Calculated properties

At the PET-OMAD-S (machine-learned potential) level, ordered Sn0.5Ge0.5Se in Pm (applied [001]–[010] shear of +1.2%) shows an energy relative to the unstrained cell of 0.160 meV/atom and a shear stress of 0.127 GPa.
According to revPBE, TlBiSe2 (thallium bismuth diselenide) in R-3m (+2% (0001) biaxial strain, out-of-plane dimension fixed) has an energy relative to the unstrained cell of 5.901 meV/atom and a mean in-plane stress, positive in tension of 1.440 GPa.
According to PBEsol, HfSnGe2O8 in Cmm2 (+2.25% (001) biaxial strain, out-of-plane dimension fixed) has an energy relative to the unstrained cell of 13.16 meV/atom and a mean in-plane stress, positive in tension of 8.568 GPa.
According to PBEsol+D3(BJ), anti-CdCl2-type dicesium oxide in R-3m (-1.2% equibiaxial strain in (0001)) has an energy relative to the unstrained cell of 1.005 meV/atom and a mean in-plane stress, positive in tension of -0.398 GPa.